DFT results

A Cl atom (bonded to 3 Ru of the surface; one of 2 alike) of reacted Si(nPr)Cl3 (split into C3H7ClSi (on O and Ru) and 2 × Cl (on Ru)) on Ru(0001) with one hcp-bound O atom per four top-layer Ru atoms (2×2 periodicity) (adsorbate coverage of 0.99 per nm²) was studied in PBEsol ΔSCF on r²SCAN+rVV10 geometries (remark: its lab check passed, but had no case like this; other products may be lower), where its core-level Cl 2p3/2 binding energy (from the Fermi level, calibrated to one measured line) equals 198.62 eV.
Within r²SCAN ΔSCF on r²SCAN+rVV10 geometries, a Cl atom (bonded to In, and to In of the surface) of intact adsorbed InCl3 on bare, unpassivated amorphous InGaZnO$_4$ (adsorbate coverage of 0.86 per nm²) (remark: its lab check passed, but had no case like this; one small patch, and a learned potential made the glass) is found to have a core-level Cl 2p3/2 binding energy (from the vacuum level of the adsorbate-free surface, calibrated to one measured line) of 204.61 eV.
A surface Cl atom (bonded to 4 Cu; level with the surface's top heavy atom; one of 8 alike) of Cu(100), with half a layer of Cl in fourfold hollows (c(2×2)) was studied in RPBE ΔSCF on r²SCAN+rVV10 geometries, where its core-level Cl 2p3/2 binding energy (from the Fermi level, calibrated to one measured line) equals 198.48 eV.
A Cl atom (bonded to Ge of the surface) of reacted ClF3 (split into Cl (on Ge) and 3 × F (on Ge)) on clean Ge(100)-p(2×2) surface with asymmetric dimers (adsorbate coverage of 0.78 per nm²) was studied in PBEsol ΔSCF on r²SCAN+rVV10 geometries (remark: other products may be lower), where its core-level Cl 2p3/2 binding energy (from the vacuum level of the adsorbate-free surface, calibrated to one measured line) equals 203.04 eV.
A Cl atom (bonded to Si and Co of the surface) of reacted MoCl5 (split into Cl3Mo (on Co and Si), Cl (on Co and Si) and Cl (on Si)) on uncovered (111) face of CoSi$_2$ with a terminal silicon–cobalt–silicon trilayer (adsorbate coverage of 0.91 per nm²) was studied in PBEsol ΔSCF on r²SCAN+rVV10 geometries (remark: its lab check passed, but had no case like this; other products may be lower), where its core-level Cl 2p3/2 binding energy (from the Fermi level, calibrated to one measured line) equals 198.83 eV.
A Cl atom (bonded to Hf; one of 2 alike) of intact adsorbed HfCl4 on hydroxyl-covered monoclinic HfO$_2$($\bar{1}$11) with OH densities of 2.3 nm⁻² (terminal) and 2.3 nm⁻² (bridging) (adsorbate coverage of 0.76 per nm²) was studied in PBEsol ΔSCF on r²SCAN+rVV10 geometries (remark: its lab check passed, but had no case like this; partly dissociated, with a bond stretched by over 18%; at best metastable, as a reacted form is lower; a bond of the surface opens), where its core-level Cl 2p3/2 binding energy (from the vacuum level of the adsorbate-free surface, calibrated to one measured line) equals 203.23 eV.
Within RPBE ΔSCF on r²SCAN+rVV10 geometries, a Cl atom (bonded to Ti; one of 2 alike) of intact adsorbed TiCl4 on Mo(110) with half a monolayer of O adsorbed at three-fold hollows in a (2×1) pattern (adsorbate coverage of 0.89 per nm²) (remark: its lab check passed, but had no case like this; partly dissociated, with a bond stretched by over 18%; at best metastable, as a reacted form is lower) is found to have a core-level Cl 2p3/2 binding energy (from the Fermi level, calibrated to one measured line) of 197.98 eV.
Within PBEsol ΔSCF on r²SCAN+rVV10 geometries, a Cl atom (bonded to Al of the surface; Cl-surface Al 2.12 Å) of the adsorbed product of the step HfCl3* → HfCl2* + Cl* (earlier: HfCl4 dissociates at its bond to Cl) on clean (0001) face of Al$_2$O$_3$ in the alpha phase (adsorbate coverage of 0.73 per nm²) (remark: its lab check passed, but had no case like this; the product may have lower forms) is found to have a core-level Cl 2p3/2 binding energy (from the vacuum level of the adsorbate-free surface, calibrated to one measured line) of 202.87 eV.
Within PBEsol ΔSCF on r²SCAN+rVV10 geometries, a Cl atom (in Cl3MoO; bonded to Mo, and to Ir of the surface; Cl-Mo 2.38 Å, Cl-surface Ir 2.42 Å) of reacted MoOCl4 (split into Cl3MoO (on Ir) and Cl (on Ir)) on clean Ir(111) (adsorbate coverage of 0.98 per nm²) (remark: its lab check passed, but had no case like this; other products may be lower) is found to have a core-level Cl 2p3/2 binding energy (from the Fermi level, calibrated to one measured line) of 198.70 eV.
A Cl atom (bonded to Si of the surface) of reacted ClF3 (split into Cl (on Si) and 3 × F (on Si)) on Cl-terminated Si(100)-(2×1) (one Cl per dimer atom) (adsorbate coverage of 0.85 per nm²) was studied in PBEsol ΔSCF on r²SCAN+rVV10 geometries (remark: other products may be lower), where its core-level Cl 2p3/2 binding energy (from the vacuum level of the adsorbate-free surface, calibrated to one measured line) equals 204.17 eV.
Within RPBE ΔSCF on r²SCAN+rVV10 geometries, a Cl atom (bonded to Mo, and to 2 Ru of the surface; one of 2 alike) of intact adsorbed MoOCl4 on pristine RuAl (110) facet (adsorbate coverage of 1.00 per nm²) (remark: its lab check passed, but had no case like this; at best metastable, as a reacted form is lower) is found to have a core-level Cl 2p3/2 binding energy (from the Fermi level, calibrated to one measured line) of 198.91 eV.
A Cl atom (in Cl2H2MoO2; bonded to Mo; accepting 2 H bonds from O) of the adsorbed product of the step O-MoCl3(OH)* + H2O → O-MoCl2(OH)2* + HCl (earlier: MoCl5 binds at O-H and loses Cl as HCl, then H2O replaces the grafted group's Cl with OH, releasing HCl) on α-cristobalite SiO2(101) with 4.9 single silanols per nm² (coverage 0.61 per nm²) was studied in HSE06 ΔSCF on r²SCAN+rVV10 geometries (remark: its lab check passed, but had no case like this; the product may have lower forms), where its core-level Cl 2p3/2 binding energy (from the vacuum level of the adsorbate-free surface, calibrated to one measured line) equals 204.67 eV.
Within PBEsol ΔSCF on r²SCAN+rVV10 geometries, a Cl atom (bonded to Mo, and to Ni of the surface) of intact adsorbed MoO2Cl2 on bare, unpassivated NiSi(010) (space group No. 62, Pnma setting, b shortest) (adsorbate coverage of 0.89 per nm²) (remark: its lab check passed, but had no case like this; the thin slab distorts; the surface is metastable, as it has a lower form) is found to have a core-level Cl 2p3/2 binding energy (from the Fermi level, calibrated to one measured line) of 198.69 eV.
Within HSE06 ΔSCF on r²SCAN+rVV10 geometries, a Cl atom (in BClH2N; bonded to B) of the adsorbed product of the step N-BCl2* + NH3 → N-BCl(NH2)* + HCl (earlier: BCl3 binds at N-H and loses Cl as HCl) on β-Si$_3$N$_4$(0001) slab terminated by 6.0 NH$_2$ and 6.0 NH per square nanometer of surface (adsorbate coverage of 0.67 per nm²) (remark: its lab check passed, but had no case like this; the product may have lower forms) is found to have a core-level Cl 2p3/2 binding energy (from the vacuum level of the adsorbate-free surface, calibrated to one measured line) of 203.64 eV.